Calculated properties

| Formula | Symmetry | Method | Result | observed |
|---|---|---|---|---|
| Ga8P5As2Sb | R3m | GGA-PBEsol | atomic volume 22 Å³ per atom | - |
| La8Te | P-62m | GGA-PBEsol | a 9.582 Å; unit-cell edge length c 3.828 Å; crystal density 6.759 g/cc; mean nearest-neighbor separation 3.376 Å; shortest bond length from Te to its first coordination sphere 3.225 Å; largest Te–ligand distance in the first coordination shell 3.828 Å | - |
| wurtzite MgTe | P63mc | GW (G₀W₀@PBE) | calculated minimum direct energy gap 3.713 eV | band gap 3.49 eV (β, wurtzite, direct) |
| LiPd2Sn | Fm-3m, no. 225 | BLYP | C44 38.74 GPa; ν_VRH 0.409 | - |